- CaFe4Sb12 (Im-3), Pb substituting for Sb, 1 in 24: r2SCAN meta-GGA density of electronic states g(E) within roughly 0.4 eV on either side of the Fermi level 0.445 states/eV per atom, spin polarisation in the vicinity of the Fermi level -76.53 %, M_tot per cell 4.975 μ_B, maximum atom-resolved spin moment 1.171 μ_B
- trigonal molybdenum monophosphide (P3m1), substitutional Mg on the Mo site (MgMo), 1 in every 18 substituted: r2SCAN meta-GGA density of electronic states g(E) within roughly 0.4 eV on either side of the Fermi level 0.377 states/eV per atom
- rhombohedral Ba4TiRu3O12 (R-3m), substitutional La on the Ba site (LaBa) (site 2 of 2), 1 in every 8 substituted: r2SCAN meta-GGA density of electronic states g(E) within roughly 0.4 eV on either side of the Fermi level 0.295 states/eV per atom, spin polarisation in the vicinity of the Fermi level -60.38 %, M_tot per cell 7 μ_B, maximum atom-resolved spin moment 1.106 μ_B
- Ti6CO2 (P-31m), B substituting for O, 1 in 6: r2SCAN meta-GGA density of electronic states g(E) within roughly 0.4 eV on either side of the Fermi level 0.771 states/eV per atom
- ZrWO4 (I41/amd): MS0 density of electronic states g(E) within roughly 0.4 eV on either side of the Fermi level 0.662 states/eV per atom
- tetragonal BaMgAg (P4/nmm): DFT-LDA density of electronic states g(E) within roughly 0.4 eV on either side of the Fermi level 0.703 states/eV per atom
- SrRh2Ga2 (I4/mmm), neutral N interstitial, 25-atom cell: r2SCAN+SOC density of electronic states g(E) within roughly 0.4 eV on either side of the Fermi level 0.228 states/eV per atom
- orthorhombic Ca2AgCu4As3 (C222): DFT-LDA density of electronic states g(E) within roughly 0.4 eV on either side of the Fermi level 0.304 states/eV per atom
- orthorhombic Ta3Nb2C5 (Immm), neutral vacant C site (VC) (site 1 of 3), 50-atom supercell: HSE06 hybrid DFT density of electronic states g(E) within roughly 0.4 eV on either side of the Fermi level 0.286 states/eV per atom
- TaPt2SSe5 (P3m1), neutral Ta interstitial, 36-atom cell: mBEEF density of electronic states g(E) within roughly 0.4 eV on either side of the Fermi level 0.354 states/eV per atom
- triclinic TaV5Nb (P-1): DFT (PBEsol) density of electronic states g(E) within roughly 0.4 eV on either side of the Fermi level 1.488 states/eV per atom, E_mix (ref. Ta6Nb and V6Nb, both R-3) 25.68 meV per atom
- SrMg2Au (Cmcm), K substituting for Sr, 1 in 8: r2SCAN meta-GGA density of electronic states g(E) within roughly 0.4 eV on either side of the Fermi level 0.511 states/eV per atom
- ScPdP (P31m), neutral P vacancy (next to 6 Pd and 3 Sc), 27-atom cell: r2SCAN+D3(BJ) density of electronic states g(E) within roughly 0.4 eV on either side of the Fermi level 0.236 states/eV per atom
- tetragonal SrCuGaSi2 (I-4m2), neutral vacant Ga site (VGa), 25-atom supercell: AM05 density of electronic states g(E) within roughly 0.4 eV on either side of the Fermi level 0.261 states/eV per atom
- orthorhombic Rh3AuZn4 (Pmmm), substitutional Al on the Zn site (AlZn) (next to 4 Au and 4 Rh), 1 in every 16 substituted: r2SCAN meta-GGA density of electronic states g(E) within roughly 0.4 eV on either side of the Fermi level 0.289 states/eV per atom
- tetragonal La4Pt (I4/m), neutral vacant Pt site (VPt), 25-atom supercell: DFT (PBEsol) density of electronic states g(E) within roughly 0.4 eV on either side of the Fermi level 1.355 states/eV per atom